Simulation summary

r²SCAN+rVV10+SOC predicts that monoclinic BiRb$_2$S$_4$Y (No. 10) (at 4 GPa) has a volume of 25.8 Å³/atom.

r²SCAN predicts that CaMgAl2 (Fm-3m) has a volume of 21.6 Å³/atom.

HISS gives monoclinic HgPd$_5$ (No. 12) a volume of 15.7 Å³/atom.

MS2 gives cubic Cu$_4$InSc (No. 216) a volume of 14.1 Å³/atom.